DFT results

Sr3CaBi12 [P4/mmm] was studied in r2SCAN+rVV10, where its formation energy per atom equals -0.49 eV atom⁻¹.
Within r²SCAN, half-Heusler VCoSb is found to have a largest atomic magnetic moment of 1.56 μB, a magnetic polarization J of 0.24 T and an unsigned degree of spin polarisation at EF of 100 %. Measurements on it find a saturation moment per atom of 0.06 μB (C1_b half-Heusler).
Within r²SCAN, a (015)-oriented orthorhombic TiPt₂ surface [Immm, no. 71] is found to have a WF of 4.84 eV.
Within r²SCAN, orthorhombic Lu₂ZrO₅ [Cmcm, no. 63] is found to have a calculated density of 7.24 g/cm³, a decomposition energy ΔEd (compound minus competing phases) of 37 meV/atom and a crystal binding energy relative to isolated atoms of 7.36 eV atom⁻¹.
Within r²SCAN, a (131)-oriented orthorhombic Gd₃GeO₅N surface [Cmc2₁, no. 36] (remark: may be polar) is found to have a surface energy of 1.38 J/m2.
a (001)-oriented tetragonal K₂NiCu₄F₂ surface [P4/nmm, no. 129] was studied in r²SCAN, where its surface energy equals 0.07 J/m2.
Within r²SCAN, a (201)-oriented tetragonal NiGaSn surface [P4/nmm, no. 129] (without spin polarization) is found to have a surface energy of 0.85 J/m2.
Within r2SCAN+rVV10, a (101̄4)-oriented rhombohedral CdAlSbTe surface [R3m, no. 160] is found to have a surface energy of 0.69 J/m2.
Within r²SCAN, neutral Va_O in monoclinic NbO(AsO₄) [P2₁/c, no. 14] is found to have a total magnetic moment change ΔM upon vacancy formation of 0.00 μB.
Within rev-vdW-DF2, monoclinic Hg₃Ti₅Br₄Cl₆ [Cm, no. 8] is found to have a magnetization M of 0.00 μB/atom.
a (100)-oriented orthorhombic Ta₃Mo₈N₁₈ surface [Amm2, no. 38] was studied in r²SCAN, where its surface energy equals 2.22 J/m2.
a (101̄3)-oriented trigonal ZnAl₂ surface [P3̄m1, no. 164] was studied in r²SCAN, where its WF equals 4.15 eV.
tetragonal La₂SnO₂ [I4/mmm, no. 139] was studied in r²SCAN, where its flatness of the equilibrium crystal habit equals 1.11 and its elongation of the Wulff shape equals 1.
Within r2SCANh, rhombohedral ordered PbHf₀.₈Zr₀.₂O₃ [R3c, no. 161] is found to have a magnetization M of 0.00 μB/atom.
triclinic Li₆TaSb₁₇O₄₈ [P1, no. 1] was studied in the study of doping limits (r2SCAN, against HSE06's band edges), where its p-type doping limit above the VBM equals 1.68 eV.
Within r²SCAN, a (010)-oriented orthorhombic Mg₄Mo₆O₁₅ surface [Fmm2, no. 42] is found to have a surface energy of 1.04 J/m2.